First-principles data

Crystal & System & Method & Remark & Defect charge q stable over the whole Si$_{0.75}$Ge$_{0.25}$ bandgap [e] \\
\hline
a Si dangling bond (backed by two O and one Si) with Al in place of the Si near the interface of SiO2 on Si0.75Ge0.25(110) strained to Si & 1.4 Å into the amorphous SiO2 from interface 1 & hybrid DFT (HSE06) & one site in one model; shallow levels aren't counted & 0.00 \\